When the O atom (of those within 4 Å) whose 1s level changes most at an O vacancy holding one H (charge +1) in amorphous oxide of In and Ga in the atomic ratio 2:1 is calculated with LAK ΔSCF on r2SCAN geometries (remark: not checked against measurements; a learned potential made the glass; without the cell's charged background, about 0.2 eV higher per unit of positive charge; some sites include a lasting rearrangement of the glass), the O 1s core-level shift (CLS) averaged over 5 sites and referenced to the mean O binding energy in the defect-free film is 0.10 eV, the O 1s BE shift vs. the defect-free film's O mean (lowest of 5 sites) is -0.59 eV and the highest O 1s core-level shift among 5 sites, relative to the mean O 1s binding energy of the defect-free film is 0.48 eV.
When an O atom (bonded to 2 Si at 1.69 to 1.70 Å and 1 Hf at 2.32 Å; 6.4 Å from the defect's centre; 0.6 Å into the amorphous SiO2 from the interface) at interstitial H (charge +1; 0.4 Å into the amorphous SiO2 from the interface) in a stack of m-HfO₂(001)/a-SiO₂ heterostructure is calculated with HSE06 ΔSCF (remark: atoms' shifts narrowly missed their lab check; one small model of the interface), the defect-induced shift in the O 1s binding energy of the same atom is 0.21 eV.
We ran r2SCAN ΔSCF on r2SCAN+rVV10 geometries on an O atom (in MoO2; bonded to Mo, and to Cu of the surface) of the adsorbed product of the step MoO2Cl* → MoO2* + Cl* (earlier: MoO2Cl2 dissociates at its bond to Cl) on bare Cu(111) (coverage 1.14 per nm²) (remark: not checked against measurements; the product may have lower forms) and found that its O 1s BE shift (after adding the work function of the surface without adsorbates, reference: O attached to Mo in MoO₂Cl₂ vapor) is -4.09 eV, its initial-state component of the O 1s binding energy shift with respect to O bound to Mo in gaseous MoO₂Cl₂, vacuum-referenced by adding the adsorbate-free surface's work function is -1.12 eV and its final-state relaxation contribution to the O 1s chemical shift from oxygen bonded to molybdenum in the free MoO₂Cl₂ molecule, vacuum-referenced by adding the adsorbate-free surface's work function is -2.97 eV.
When an O atom (bonded to N) of intact adsorbed N2O on p(2×2) asymmetric-dimer reconstruction of clean Si(100) (coverage 0.85 per nm²) is calculated with HSE06 ΔSCF on r2SCAN+rVV10 geometries (remark: not checked against measurements; at best metastable, as a reacted form is lower; less sure, as electrons probably drifted into a level that the hole pulls down), the O 1s binding energy shift relative to O bonded to N in gas-phase N₂O is -6.00 eV.
When an O atom (of a hydroxyl; neighbours Ga at 1.92 Å (which has 5 O), In at 2.21 Å (6 O), In at 2.52 Å (6 O); H at 0.969 Å; 0.97 Å from the defect) at interstitial H (charge +1; as a hydroxyl; nearest metals Ga at 2.4 Å, In at 2.6 Å, Ga at 2.9 Å, In at 3.0 Å and In at 3.2 Å) in amorphous oxide of In and Ga in the atomic ratio 1:1 is calculated with r2SCAN ΔSCF (remark: a learned potential made the glass; without the cell's charged background, about 0.2 eV higher per unit of positive charge), the O 1s XPS binding energy shift vs. the mean over O atoms in the defect-free film is 2.12 eV.
We ran LAK ΔSCF on r2SCAN geometries on an O atom (neighbours Ga at 1.86 Å (which has 4 O), Ga at 1.88 Å (4 O), Ga at 1.94 Å (6 O)) in amorphous Ga₂O₃ (defect-free, quenched sample 2) (remark: not checked against measurements; a learned potential made the glass) and found that its O 1s XPS binding energy shift vs. the mean over O atoms in the defect-free film is 0.55 eV.
When an O atom (neighbours Zn at 1.98 Å (which has 4 O), In at 2.10 Å (6 O), In at 2.15 Å (6 O), In at 2.28 Å (6 O)) in a-In–Ga–Zn–O with cation ratio In:Ga:Zn = 5:1:6 (defect-free, quenched sample 3) is calculated with HSE06 ΔSCF on r2SCAN geometries (remark: not checked against measurements; a learned potential made the glass), the O 1s XPS binding energy shift vs. the mean over O atoms in the defect-free film is -0.18 eV.
When Mg on Si's site next to a vacancy of O in alpha-quartz SiO2 (P3221) (charge -2, atom: O with 1 Si at 1.55 Å and 1 Mg at 1.90 Å, 1.9 Å from the defect) is calculated with r2SCAN ΔSCF (remark: such values missed their lab check), the EB(O 1s) − EB(O 1s, perfect crystal) is -4.36 eV, the initial-state O 1s binding-energy shift with respect to the pristine crystal is -4.02 eV and the final-state contribution to the O 1s core-level shift relative to the perfect crystal is -0.34 eV.
We ran r2SCAN ΔSCF on r2SCAN+rVV10 geometries on an O atom (in HO2; bonded to H and O, and to Ti of the surface) of reacted O2 (turned into HO2 (with H from the slab, on Ti)) on TiN(111) with a complete O monolayer at the would-be N positions and 1/3 ML of H bound to O (coverage 1.08 per nm²) (remark: not checked against measurements; an idealized termination; other products may be lower) and found that its O 1s BE shift from O with 2 bonded H neighbors in H₂O vapor (WF of the adsorbate-free surface added) is -3.08 eV, its O 1s BE shift due to initial-state effects, relative to O with bonds to 2 H in H₂O vapor, with the adsorbate-free surface's WF added is 2.27 eV and its core-hole screening part of ΔEB(O 1s) relative to O coordinated by 2 H in H₂O(g), with the adsorbate-free work function Φ added is -5.35 eV.
When an O atom (bonded to C and Si) of intact adsorbed SiPh(OMe)3 on (-111)-oriented monoclinic HfO₂ after surface hydroxylation (2.3 × 10¹⁴ terminal and 2.3 × 10¹⁴ bridging OH groups/cm²) (coverage 0.76 per nm²) is calculated with r2SCAN ΔSCF on r2SCAN+rVV10 geometries (remark: not checked against measurements), the core-level O 1s binding-energy shift (relative to O bonded to C and Si in gaseous SiPh(OMe)3) is -1.25 eV, the initial-state part of the O 1s shift (relative to O bonded to C and Si in gaseous SiPh(OMe)3) is -0.20 eV and the final-state (screening) part of the O 1s shift (relative to O bonded to C and Si in gaseous SiPh(OMe)3) is -1.05 eV.
We ran r2SCAN ΔSCF on r2SCAN+rVV10 geometries on an O atom (bonded to 3 Ir of the surface) of reacted RuO4 (split into O3Ru (on Ir) and O (on Ir)) on clean Ir(111) (coverage 0.98 per nm²) (remark: not checked against measurements; other products may be lower) and found that its O 1s BE shift (after adding the work function of the surface without adsorbates, reference: O attached to Ru in RuO₄ vapor) is -3.60 eV, its initial-state component of the O 1s binding energy shift with respect to O bound to Ru in gaseous RuO₄, vacuum-referenced by adding the adsorbate-free surface's work function is -0.09 eV and its final-state relaxation contribution to the O 1s chemical shift from oxygen bonded to ruthenium in the free RuO₄ molecule, vacuum-referenced by adding the adsorbate-free surface's work function is -3.51 eV.
When an O atom (neighbours Ga at 1.90 Å (which has 5 O), Zn at 2.01 Å (5 O), In at 2.12 Å (6 O), Zn at 2.44 Å (4 O), In at 2.64 Å (6 O); 2.62 Å from the defect) at interstitial H (charge -1; as H on metal; nearest metals Zn at 1.6 Å, In at 2.1 Å, Zn at 2.8 Å, In at 3.0 Å and Ga at 3.3 Å) in amorphous InGaZnO₄ is calculated with r2SCAN ΔSCF (remark: not checked against measurements; a learned potential made the glass; usually not the lowest form at this charge; without the cell's charged background, about 0.2 eV higher per unit of positive charge), the O 1s XPS binding energy shift vs. the mean over O atoms in the defect-free film is -0.55 eV.
When Hf on Sn's site in rutile SnO2 (P42/mnm) (charge 0, atom: O with 2 Sn at 2.05 to 2.07 Å and 1 Hf at 2.08 Å, 2.1 Å from the defect) is calculated with r2SCAN ΔSCF (remark: such values missed their lab check), the EB(O 1s) − EB(O 1s, perfect crystal) is -0.14 eV, the initial-state O 1s binding-energy shift with respect to the pristine crystal is -0.20 eV and the final-state contribution to the O 1s core-level shift relative to the perfect crystal is 0.06 eV.
When an O atom (bonded to C, and to Ru of the surface; one of 2 alike) of intact adsorbed CO2 on bare Ru(0001) (coverage 0.99 per nm²) is calculated with RPBE ΔSCF on r2SCAN+rVV10 geometries (remark: not checked against measurements), the O 1s BE shift (after adding the work function of the surface without adsorbates, reference: O attached to C in CO₂ vapor) is -6.09 eV.
When Zr on In's site in bixbyite In2O3 (Ia-3) (charge +1, on the In site with 6 O at 2.13 to 2.23 Å, atom: O with 1 Zr at 2.10 Å and 3 In at 2.19 to 2.30 Å, 2.1 Å from the defect) is calculated with PBEsol ΔSCF on r2SCAN geometries (remark: such values missed their lab check), the EB(O 1s) − EB(O 1s, perfect crystal) is 0.55 eV.
We ran PBEsol ΔSCF on r2SCAN+rVV10 geometries on an O atom (in ClMoO2; bonded to Mo; one of 2 alike) of the adsorbed product of the step O-H* + MoO2Cl2 → O-MoO2Cl* + HCl on GaAs(110) fully covered with Ga-OH and As-H groups (one OH per top Ga, one H per top As) (coverage 0.74 per nm²) (remark: not checked against measurements; the surface is metastable, as it has a lower form; the product may have lower forms; less sure, as electrons probably drifted into a level that the hole pulls down) and found that its O 1s binding energy shift relative to O bonded to Mo in gas-phase MoO₂Cl₂ is -2.71 eV.
When an O atom (bonded to 3 Al at 1.77 to 2.04 Å and 1 Zr at 2.76 Å; 2.4 Å from the defect's centre; 1.6 Å into the amorphous Al2O3 from the interface) at an O vacancy (charge +2; 0.3 Å into the amorphous Al2O3 from the interface) in a stack of amorphous Al₂O₃ capped with amorphous ZrO₂ is calculated with PBEsol ΔSCF on HSE06 geometries (remark: atoms' shifts narrowly missed their lab check; one small model of the interface; includes a wider rearrangement of the stack; atoms move off their sites; the defect has rebonded away from its first site; not converged with the cell's size), the defect-induced shift in the O 1s binding energy of the same atom is 0.30 eV and the ΔEB^initial(O 1s) vs. the same atom without the defect is 0.48 eV.
We ran r2SCAN ΔSCF on an O atom (bonded to 2 Hf at 1.91 to 1.94 Å with an angle of 134°; 3.2 Å into the monoclinic HfO2(001) from the electrode's outer plane) in a stack of TaN–monoclinic HfO₂–TaN junction with all three layers (001)-oriented (remark: atoms' shifts narrowly missed their lab check; one small model of the interface; the stack has a lower, rebuilt form; the shift's zero is unsure by a few tenths of an eV) and found that its O 1s XPS chemical shift referenced to the average binding energy of sites 3 to 5.5 Å from the metal in monoclinic HfO₂(001) is -0.74 eV.
When an O atom (neighbours Ga at 1.93 Å (which has 5 O), Zn at 1.98 Å (4 O), In at 2.25 Å (5 O), In at 2.37 Å (5 O); 2.55 Å from the defect) at an O vacancy (charge 0; the missing O was bonded to 1 In, 1 Ga and 1 Zn; nearest metals Ga at 1.4 Å, In at 1.8 Å, Zn at 2.0 Å, In at 3.6 Å and In at 3.8 Å) in a-In–Ga–Zn–O with cation ratio In:Ga:Zn = 2:1:1 is calculated with LAK ΔSCF on r2SCAN geometries (remark: not checked against measurements; a learned potential made the glass), the O 1s XPS binding energy shift vs. the mean over O atoms in the defect-free film is -0.40 eV.
When an O atom (bonded to 2 Si at 1.61 Å with an angle of 144°; 4.6 Å from the defect's centre; 4.7 Å into the amorphous SiO2 from the interface) at an O vacancy (charge 0; 4.0 Å into the amorphous SiO2 from the interface) in a stack of SiO₂ layer on the 4H-SiC(11-20) surface is calculated with PBEsol ΔSCF on HSE06 geometries (remark: atoms' shifts narrowly missed their lab check; one small model of the interface), the defect-induced shift in the O 1s binding energy of the same atom is -0.02 eV, the ΔEB^initial(O 1s) vs. the same atom without the defect is -0.01 eV and the O 1s chemical shift due to final-state effects, relative to the same atom in the defect-free system is -0.01 eV.
When an O atom (neighbours Ga at 1.88 Å (which has 4 O), Ga at 1.91 Å (6 O), Zn at 1.94 Å (4 O); 2.53 Å from the defect) at interstitial H (charge -1; as H on metal; nearest metals Ga at 1.5 Å, Ga at 2.0 Å, Ga at 3.2 Å, Zn at 3.3 Å and Ga at 3.6 Å) in amorphous Ga-Zn oxide (Ga:Zn = 5:1) is calculated with HSE06 ΔSCF on r2SCAN geometries (remark: not checked against measurements; a learned potential made the glass; usually not the lowest form at this charge; includes a lasting rearrangement of the glass; without the cell's charged background, about 0.2 eV higher per unit of positive charge), the O 1s XPS binding energy shift vs. the mean over O atoms in the defect-free film is -0.90 eV.
We ran r2SCAN ΔSCF on an O atom (of a hydroxyl; neighbours Ga at 2.08 Å (which has 5 O), In at 2.23 Å (6 O), In at 2.33 Å (5 O); H at 0.973 Å; 0.97 Å from the defect) at interstitial H (charge +1; as a hydroxyl; nearest metals Ga at 2.5 Å, In at 2.7 Å, Ga at 2.8 Å, Zn at 2.8 Å and In at 2.9 Å) in a-In–Ga–Zn–O with cation ratio In:Ga:Zn = 2:2:1 (remark: a learned potential made the glass; without the cell's charged background, about 0.2 eV higher per unit of positive charge) and found that its O 1s XPS binding energy shift vs. the mean over O atoms in the defect-free film is 1.61 eV.
When an O atom (bonded to 3 Ti at 2.03 to 2.64 Å and 2 Hf at 2.14 to 2.27 Å; 2.3 Å from the defect's centre; 1.5 Å into the orthorhombic Hf0.5Zr0.5O2 from the electrode's outer plane that the polarization points towards) at F on O's site (2.0 Å into the orthorhombic Hf0.5Zr0.5O2 from the electrode's outer plane that the polarization points towards) in a stack of TiN(111)/orthorhombic Hf₀.₅Zr₀.₅O₂/TiN(111) stack with 5.6 additional O atoms per nm² is calculated with r2SCAN ΔSCF (remark: atoms' shifts narrowly missed their lab check; one small model of the interface; the oxide has a head-to-head domain wall; the shift's zero is unsure by a few tenths of an eV), the core-level O 1s binding-energy shift (relative to the mean line 3 to 5.5 Å from the metal in the orthorhombic Hf0.5Zr0.5O2 without the defect) is -0.48 eV.
When an O atom (bonded to 2 Al at 1.83 to 1.89 Å and 1 La at 2.39 Å; bonded to the added La; 4.2 Å into the amorphous Al2O3 from the electrode's outer plane) at La on Al's site (3.6 Å into the amorphous Al2O3 from the electrode's outer plane) in a stack of amorphous Al₂O₃ layer between (001)-oriented TiN electrodes with an additional 5.2 oxygen atoms per square nanometre is calculated with r2SCAN ΔSCF (remark: atoms' shifts narrowly missed their lab check; one small model of the interface; the stack has a lower, rebuilt form; includes a wider rearrangement of the stack; atoms move off their sites), the defect-induced shift in the O 1s binding energy of the same atom is -0.21 eV.